Crystal, Symmetry, Theory, Result
BiSeCl, Pnma, r2SCAN+rVV10, EFG V_zz (Cl) -7.07 ×10²¹ V/m²; Cl-site field-gradient asymmetry parameter 0.26; modulus of the chlorine nuclear quadrupole coupling e²Qq/h 14.0 MHz; highest ν_NQR(Cl) 7.06 MHz
CoMnSc2O6, P21/c, r2SCAN+U, EFG V_zz (Co) 9.86 ×10²¹ V/m²; Co-site field-gradient asymmetry parameter 0.81; modulus of the cobalt nuclear quadrupole coupling e²Qq/h 100 MHz; highest ν_NQR(Co) 19.9 MHz; EFG V_zz (Mn) -2.21 ×10²¹ V/m²; Mn-site field-gradient asymmetry parameter 0.26
Pd3PtIn2Te6, "P-3m1, trigonal", r2SCAN+rVV10, EFG V_zz (Pd) 5.62 ×10²¹ V/m²; Pd-site field-gradient asymmetry parameter 0.26; modulus of the palladium nuclear quadrupole coupling e²Qq/h 89.7 MHz; highest ν_NQR(Pd) 26.6 MHz; EFG V_zz (In) -2.56 ×10²¹ V/m²; In-site field-gradient asymmetry parameter 0.00
Ag3Mn3VS8, "R-3m, rhombohedral", r2SCAN meta-GGA, EFG V_zz (V) -3.36 ×10²¹ V/m²; V-site field-gradient asymmetry parameter 0.00; modulus of the vanadium nuclear quadrupole coupling e²Qq/h 4.22 MHz; highest ν_NQR(V) 0.905 MHz
SrMg3Cu2, P6/mmm, r2SCAN meta-GGA, EFG V_zz (Cu) 2.09 ×10²¹ V/m²; Cu-site field-gradient asymmetry parameter 0.09; modulus of the copper nuclear quadrupole coupling e²Qq/h 11.1 MHz; highest ν_NQR(Cu) 5.57 MHz
BiSn2Cl7, "C2/c, monoclinic", r2SCAN+rVV10, EFG V_zz (Bi) 18.0 ×10²¹ V/m²; Bi-site field-gradient asymmetry parameter 0.82; modulus of the bismuth nuclear quadrupole coupling e²Qq/h 184 MHz; highest ν_NQR(Bi) 28.8 MHz; EFG V_zz (Sn) -19.7 ×10²¹ V/m²; Sn-site field-gradient asymmetry parameter 0.30
Sr3AgIn, "Cmcm, orthorhombic", r2SCAN meta-GGA, EFG V_zz (Ag) 1.74 ×10²¹ V/m²; Ag-site field-gradient asymmetry parameter 0.36; EFG V_zz (In) 0.80 ×10²¹ V/m²; In-site field-gradient asymmetry parameter 0.80; modulus of the indium nuclear quadrupole coupling e²Qq/h 14.9 MHz; highest ν_NQR(In) 2.36 MHz
Ti2Ni9Pt, P4/mmm, r2SCAN meta-GGA, EFG V_zz (Ti) 0.04 ×10²¹ V/m²
La6N4Te, "Cmcm, orthorhombic", r2SCAN meta-GGA, EFG V_zz (Te) -10.4 ×10²¹ V/m²; Te-site field-gradient asymmetry parameter 0.11
Ti4NbIn5, "P4/mmm, tetragonal", r2SCAN meta-GGA, EFG V_zz (Nb) 6.26 ×10²¹ V/m²; Nb-site field-gradient asymmetry parameter 0.00; modulus of the niobium nuclear quadrupole coupling e²Qq/h 48.4 MHz; highest ν_NQR(Nb) 8.07 MHz
Y2Rh2Au, "P4/mbm, tetragonal", r2SCAN meta-GGA, EFG V_zz (Y) -7.11 ×10²¹ V/m²; Y-site field-gradient asymmetry parameter 0.50; EFG V_zz (Rh) 11.4 ×10²¹ V/m²; Rh-site field-gradient asymmetry parameter 0.42
Ba2Rh3Ge, "R-3m, rhombohedral", r2SCAN meta-GGA, EFG V_zz (Ba) 6.41 ×10²¹ V/m²; Ba-site field-gradient asymmetry parameter 0.00; modulus of the barium nuclear quadrupole coupling e²Qq/h 36.6 MHz; highest ν_NQR(Ba) 18.3 MHz; EFG V_zz (Rh) -6.29 ×10²¹ V/m²; Rh-site field-gradient asymmetry parameter 0.84
Ni8SnAs2, "P-1, triclinic", r2SCAN meta-GGA, EFG V_zz (Sn) 18.1 ×10²¹ V/m²; Sn-site field-gradient asymmetry parameter 0.19; EFG V_zz (As) -7.88 ×10²¹ V/m²; As-site field-gradient asymmetry parameter 0.65; modulus of the arsenic nuclear quadrupole coupling e²Qq/h 59.2 MHz; highest ν_NQR(As) 31.6 MHz
Cs2CeF6, "P-3m1, trigonal", r2SCAN meta-GGA, EFG V_zz (Cs) -4.11 ×10²¹ V/m²; Cs-site field-gradient asymmetry parameter 0.00; modulus of the cesium nuclear quadrupole coupling e²Qq/h 0.341 MHz; highest ν_NQR(Cs) 0.073 MHz; EFG V_zz (Ce) 13.4 ×10²¹ V/m²; Ce-site field-gradient asymmetry parameter 0.00
RbCd2GaO4, "I-42m, tetragonal", r2SCAN meta-GGA, EFG V_zz (Rb) 1.04 ×10²¹ V/m²; Rb-site field-gradient asymmetry parameter 0.00; modulus of the rubidium nuclear quadrupole coupling e²Qq/h 3.36 MHz; highest ν_NQR(Rb) 1.68 MHz; EFG V_zz (Cd) 15.8 ×10²¹ V/m²; Cd-site field-gradient asymmetry parameter 0.00
thallium(I) oxide, "R-3m, rhombohedral", r2SCAN+rVV10, EFG V_zz (O) -1.35 ×10²¹ V/m²; O-site field-gradient asymmetry parameter 0.00; modulus of the oxygen nuclear quadrupole coupling e²Qq/h 0.836 MHz; highest ν_NQR(O) 0.251 MHz
CaMg2Pd9, "P4/mmm, tetragonal", r2SCAN meta-GGA, EFG V_zz (Ca) -0.10 ×10²¹ V/m²; Ca-site field-gradient asymmetry parameter 0.00; modulus of the calcium nuclear quadrupole coupling e²Qq/h 0.103 MHz; highest ν_NQR(Ca) 0.022 MHz; EFG V_zz (Mg) -0.07 ×10²¹ V/m²; Mg-site field-gradient asymmetry parameter 0.00
AsSe5, "Cm, monoclinic", r2SCAN+rVV10, EFG V_zz (As) 3.11 ×10²¹ V/m²; As-site field-gradient asymmetry parameter 0.90; modulus of the arsenic nuclear quadrupole coupling e²Qq/h 23.4 MHz; highest ν_NQR(As) 13.2 MHz
K2PbRh2O6, C2/m, r2SCAN meta-GGA, EFG V_zz (K) -4.19 ×10²¹ V/m²; K-site field-gradient asymmetry parameter 0.16; modulus of the potassium nuclear quadrupole coupling e²Qq/h 6.11 MHz; highest ν_NQR(K) 3.07 MHz; EFG V_zz (Pb) 25.1 ×10²¹ V/m²; Pb-site field-gradient asymmetry parameter 0.04
La3Cu3Zn, "Cmcm, orthorhombic", r2SCAN meta-GGA, EFG V_zz (Zn) -2.99 ×10²¹ V/m²; Zn-site field-gradient asymmetry parameter 0.65; modulus of the zinc nuclear quadrupole coupling e²Qq/h 8.83 MHz; highest ν_NQR(Zn) 2.48 MHz
CsMoO2F3, Imma, r2SCAN meta-GGA, EFG V_zz (Cs) 6.33 ×10²¹ V/m²; Cs-site field-gradient asymmetry parameter 0.09; modulus of the cesium nuclear quadrupole coupling e²Qq/h 0.525 MHz; highest ν_NQR(Cs) 0.112 MHz; EFG V_zz (Mo) -6.47 ×10²¹ V/m²; Mo-site field-gradient asymmetry parameter 0.05
Sr10Mg5W3Mo2O30, I4/m, r2SCAN meta-GGA, EFG V_zz (Mo) 0.59 ×10²¹ V/m²; Mo-site field-gradient asymmetry parameter 0.00; modulus of the molybdenum nuclear quadrupole coupling e²Qq/h 0.313 MHz; highest ν_NQR(Mo) 0.094 MHz
Zr3MnRu2, "P4/mmm, tetragonal", r2SCAN meta-GGA, EFG V_zz (Mn) 0.65 ×10²¹ V/m²; Mn-site field-gradient asymmetry parameter 0.00; modulus of the manganese nuclear quadrupole coupling e²Qq/h 5.19 MHz; highest ν_NQR(Mn) 1.56 MHz; EFG V_zz (Ru) 0.56 ×10²¹ V/m²; Ru-site field-gradient asymmetry parameter 0.00
Tl2CaHgF6, "P-1, triclinic", r2SCAN meta-GGA, EFG V_zz (Tl) -3.07 ×10²¹ V/m²; Tl-site field-gradient asymmetry parameter 0.59; EFG V_zz (Ca) -0.77 ×10²¹ V/m²; Ca-site field-gradient asymmetry parameter 0.55; modulus of the calcium nuclear quadrupole coupling e²Qq/h 0.757 MHz; highest ν_NQR(Ca) 0.157 MHz
LuZnSn2, "P4/nmm, tetragonal", r2SCAN meta-GGA, EFG V_zz (Zn) -1.55 ×10²¹ V/m²; Zn-site field-gradient asymmetry parameter 0.00; modulus of the zinc nuclear quadrupole coupling e²Qq/h 4.56 MHz; highest ν_NQR(Zn) 1.37 MHz
SrCaCu2O4, "I4/mmm, tetragonal", r2SCAN+U, EFG V_zz (Sr) -5.03 ×10²¹ V/m²; Sr-site field-gradient asymmetry parameter 0.00; modulus of the strontium nuclear quadrupole coupling e²Qq/h 37.1 MHz; highest ν_NQR(Sr) 6.19 MHz; EFG V_zz (Ca) -1.51 ×10²¹ V/m²; Ca-site field-gradient asymmetry parameter 0.00
Ac2AgPuO8, P-1, r2SCAN meta-GGA, EFG V_zz (Ag) -4.29 ×10²¹ V/m²; Ag-site field-gradient asymmetry parameter 0.81; EFG V_zz (Ac) -28.1 ×10²¹ V/m²; Ac-site field-gradient asymmetry parameter 0.61
Ca4HfTa3N8, "R-3m, rhombohedral", r2SCAN meta-GGA, EFG V_zz (Hf) 3.74 ×10²¹ V/m²; Hf-site field-gradient asymmetry parameter 0.00; modulus of the hafnium nuclear quadrupole coupling e²Qq/h 304 MHz; highest ν_NQR(Hf) 65.2 MHz; EFG V_zz (Ta) 4.11 ×10²¹ V/m²; Ta-site field-gradient asymmetry parameter 0.09
Ti2Cd, "I4/mmm, tetragonal", r2SCAN meta-GGA, EFG V_zz (Ti) -1.07 ×10²¹ V/m²; Ti-site field-gradient asymmetry parameter 0.00; modulus of the titanium nuclear quadrupole coupling e²Qq/h 6.37 MHz; highest ν_NQR(Ti) 1.36 MHz; EFG V_zz (Cd) -12.1 ×10²¹ V/m²; Cd-site field-gradient asymmetry parameter 0.00
RbAgF4, I4/mcm, r2SCAN meta-GGA, EFG V_zz (F) 21.5 ×10²¹ V/m²; F-site field-gradient asymmetry parameter 0.02
GeICl, "Pnma, orthorhombic", r2SCAN+rVV10, EFG V_zz (Ge) -7.20 ×10²¹ V/m²; Ge-site field-gradient asymmetry parameter 0.16; modulus of the germanium nuclear quadrupole coupling e²Qq/h 34.1 MHz; highest ν_NQR(Ge) 5.68 MHz; EFG V_zz (I) -42.8 ×10²¹ V/m²; I-site field-gradient asymmetry parameter 0.20
BPSe4, "I-4, tetragonal", r2SCAN meta-GGA, EFG V_zz (Se) 44.7 ×10²¹ V/m²; Se-site field-gradient asymmetry parameter 0.92